crystal	case	theory	remark	result
zinc-blende aluminium arsenide	Zn interstitial defect, using elemental reference phases for the atomic chemical potentials	rev-vdW-DF2 with HSE06 band edges	a lower state may be missing; not checked against measurements	midgap formation energy 2.16 eV; most stable charge state with the Fermi level at midgap 2 e
bare m-ZrO<sub>2</sub>(-111) surface	etch step *Zr + *OH + HCl(g) → *Zr-Cl + H2O(g) (HCl turning OH into H2O; once the site has reacted with 1 HCl), A = 1.33 nm² per surface cell	HSE06-D3(BJ)//r2SCAN+rVV10	not checked against measurements; other bonds change too	energy of the separated products relative to the separated reactants -0.39 eV; most favorable ΔE<sub>r</sub> among the sites examined, with reactants and products both at infinite separation -0.46 eV; energy change on desorption of the gaseous product 0.62 eV
CH<sub>2</sub>-bridged OSG (SiCOH) with CH<sub>2</sub> at 25% of the bridging sites (modeled as Si<sub>32</sub>C<sub>16</sub>O<sub>48</sub>H<sub>32</sub>)	one HF molecule, TS geometry, bottleneck site of one supercell, within a ring formed by 9 Si, 1 C and 8 O atoms, centred 2.17 Å from the closest atom of the undistorted network, shortest contact H···O = 1.57 Å	r2SCAN+rVV10	the glass is a bond-switching model	net AIM charge on the molecule -0.06 e; intramolecular bond length 0.959 Å; Δr<sub>max</sub> of the host atoms 0.44 Å; glass strain energy 0.22 eV
bare Mo(110)	reaction [C8H17S]* + MoCl5 → Cl* + [C8H17S]MoCl4* at a full inhibitor layer of 1-octanethiol (bound by OctSH → C8H17S* + ½ H2; 5.9 per nm²), 1.54 nm² cell	rev-vdW-DF2//r2SCAN+rVV10	not checked against measurements	reaction energy to the fully separated products, referenced to the separated reactants 1.53 eV
process e⁻ + CHF<sub>2</sub>CF<sub>2</sub> → CHF<sub>2</sub>⁻ + CF<sub>2</sub> (DEA, gas phase)	parent molecule: 1,1,2,2-tetrafluoroethyl radical	ωB97M-V//ωB97X-D3(BJ)	not checked against measurements	thermochemical threshold at 0 K 1.51 eV
OH⁻ attack on SiH(OH)<sub>2</sub>–OSiH<sub>3</sub> (molecular model of HSQ) in water with cleavage of the Si–O bond	associative attack at 1 molar etchant, with 3 more water molecules included explicitly	DLPNO-CCSD(T)/CBS//B3LYP-D4 plus ωB97M-V/SMD solvation	this method missed its lab check	Gibbs free energy of the reactant complex relative to the separated reactants at 25 °C -13.0 kJ/mol; ΔG<sub>TS1</sub> relative to the sum of the isolated reactants (Si–O bond making, T = 25 °C) 41.1 kJ/mol; free energy ΔG of the reaction intermediate referenced to infinitely separated reactants (adduct, 25 °C) 7.2 kJ/mol; ΔG‡(TS2) with respect to the separated reactants for Si–O bond scission at 25 °C 19.8 kJ/mol; relative Gibbs energy of the post-reaction complex (25 °C, separated reactants as zero) -10.7 kJ/mol
a 5-atom Rh cluster on bare β-Mo2N(001)	unreacted with the surface	r2SCAN+rVV10	this method missed its lab check; the slab's magnetism may be an artefact	energy of the heaped or upright form less the flat-lying form 0.94 eV
3C-SiC (F-43m) with N on 3.7% of the C sites (1.8×10²¹ cm⁻³)	periodic array of neutral dopants, at the undoped r2SCAN lattice, no spin-orbit coupling	TASK on r2SCAN geometries	not checked against measurements	rms electron–defect scattering matrix element of the dopant multiplied by supercell volume Ω, for q = 0.96 Å⁻¹ at 0.89 eV from the conduction band edge 30 eV Å³